1. pristine Al(111), ordered monolayer of the amine C10H6F17N (R-NH2 → RNH2*, R = 1H,1H,2H,2H-perfluorodecyl), 1-molecule cell, 3.63 molecules/nm²: rev-vdW-DF2 (remark: this kind of calculation missed its lab check; such changes were mostly too negative; a thicker slab binds a little more weakly) work function shift ΔΦ on coating -1.26 eV
2. pristine (110) face of RuAl, ordered monolayer of the thiol C18H38S (R-SH → RS* + ½ H2, R = octadecyl), 2-molecule cell, 3.19 molecules/nm²: optB88-vdW on rev-vdW-DF2 geometries (remark: this kind of calculation missed its lab check; r2SCAN+rVV10's magnetism here may be an artefact; such changes were mostly too negative; noisy by about 0.05 eV) work function shift ΔΦ on coating -1.01 eV
3. pristine (10-10) face of GaN, ordered monolayer of the phosphonic acid C4H11O3P (R-PO(OH)2 → RPO3H* + H*, R = butyl, H* on a surface anion), 1-molecule cell, 3.04 molecules/nm²: rev-vdW-DF2 (remark: this kind of calculation missed its lab check; such changes were mostly too negative; protons moved, so the layer isn't quite the equation's product) ΔΦ (vacuum level shift, no band bending) 0.44 eV